{"formula": "ordered Mg0.5Zn0.5O", "sg": "R-3m", "case": "(0001) in-plane biaxial strain of +1%", "xc": "PBE", "electron band mass [m₀]": 0.25}